* Ca2Li8As3P (#6): r²SCAN (remark: doubtful) m_e* 0.42 m_e
* Be8Se7O (#156): r²SCAN m_e* 0.39 m_e
* SrCuNiF6 (#5): PBEsol (remark: doubtful: the gap is so narrow that the bands may be inverted) m_e* 7.88 m_e
* Cd2GaNO2 (#36): PBEsol m_e* 0.08 m_e
* Cd4Zn2Se5Te (#8): PBEsol m_e* 0.06 m_e
* AuAsO4 (I-4): TASK (remark: doubtful) m_e* 5.89 m_e
* Y2CdZnAs2O2 (P-4m2): PBEsol m_e* 1.53 m_e
* strontium pyroniobate (#12): PBEsol (remark: doubtful) m_e* 2.00 m_e
* GeSe (R-3m), sheet, 3 layers: LDA (VWN) m_e* 0.27 m_e
* NaICl2 (#194): optB86b-vdW m_e* 0.58 m_e
* SnSiGeSe6 (#5): r²SCAN m_e* 0.40 m_e
* BaSrAl4S4Se4 (C222): WC (remark: doubtful) m_e* 0.30 m_e